DFT results

Crystal & Space group & System & Theory & Remark & Result & experiment \\
\hline
HfSi2O6 & C2/c & point defect C_i & r²SCAN & with the framework broken & binding energy of one added C atom -4.62 eV & - \\
Pr3Si2S8Cl & C2/c & (20-1) face & r²SCAN & - & surface energy 0.37 J/m² & - \\
Lu2BiO2 & I4/mmm & (103) surface & r²SCAN & - & work function 3.70 eV & - \\
BiScS3 & Pnma & (001) face & r²SCAN+rVV10 & - & ionization energy 6.08 eV & - \\
Ca3Zr4V(AsO4)8 & Fmm2 & - & B3LYP & - & computed band gap 2.27 eV & - \\
Al7RhRu8O32 & P-1 & - & r²SCAN & the magnetic order is undecided & magnetic moment 0.00 μB per atom & - \\
KBiO2 & C2/c & - & an optimally tuned hybrid with spin-orbit coupling & - & computed band gap 3.30 eV & - \\
TlIn2I3 & P21/m & - & r²SCAN+rVV10 & - & volume 36.9 Å³ per atom & - \\
NbPdGe & Pnma & - & r²SCAN & - & bulk modulus 188 GPa & - \\
Mg2InSbN4 & Pmn21 & point defect Ni_Mg & the study of a defect in HSE06 (with r²SCAN's lattice and size correction) & - & defect's donor level by HSE06, below the conduction-band bottom 1.32 eV; defect's deepest level by HSE06, from the nearer band edge 0.95 eV & - \\
Na2Ag5Zn5 & Pmmm & - & r²SCAN & - & bulk modulus 66 GPa & - \\
Nb5N6 & P63/mcm & - & GGA-PBEsol & - & formation energy -1.28 eV per atom & - \\
Pt3In2 & P63/mmc & - & r²SCAN & - & density 14.35 g/cm³; energy above competing phases -34 meV/atom; cohesive energy 4.95 eV/atom; states at Fermi level 0.14 per eV per atom & - \\
Y3InO6 & Ia-3 & - & r²SCAN+rVV10 & - & shear modulus 60 GPa; Young's modulus 159 GPa & - \\
MgAl2O4 spinel & Fd-3m & - & GGA-PBEsol & - & change of the gap with temperature near 300 K at a fixed lattice -0.552 meV/K; electronic permittivity in PBEsol 3.10; static permittivity in PBEsol 7.9; mean energy of the polar phonons in PBEsol 98 meV & electronic permittivity = 3 (square of refractive index), static permittivity = 8.3 (spinel, ceramic, at 1 MHz) \\
Mn3Ni12Sb & P4/mmm & (001) surface & r²SCAN & - & work function 4.48 eV & - \\
Lu3Tl & P63/mmc & (0001) face & r²SCAN & on (0001), with the saddle 0.05 eV below the gas & barrier to splitting gaseous H2 in r2SCAN 0 eV & - \\
cobalt carbodiimide & P63/mmc & - & r²SCAN & - & formation energy 0.10 eV per atom & - \\
PdV2O6 & P-1 & neutral point defect Va_O & r²SCAN & - & change of the net moment by a vacancy 0.00 μB & - \\
Zr2InN & P63/mmc & (0001) surface & r²SCAN & - & adsorption energy of whole N2 in r2SCAN -2.80 eV & - \\
Sr2SiS4 & P21/m & - & r²SCAN & - & magnetic moment 0.00 μB per atom & - \\
sillenite-type Bi12TiO20 & - & - & G0W0@r²SCAN (with r²SCAN's spin-orbit coupling added) & - & computed least direct gap by G0W0 with spin-orbit coupling 3.74 eV; computed excess of the least direct gap over the band gap by G0W0 with spin-orbit coupling 0.32 eV & - \\
Y4Mg3Rh2 & P2/m & (100) face, slab: large & r²SCAN & - & adsorption energy of CH3 by r2SCAN -0.13 eV & - \\
indium & Fm-3m & (100) face & r²SCAN & - & surface energy 0.38 J/m² & In (I4/mmm): mean surface energy = 0.63 J/m² (generally measured just below the melting point) \\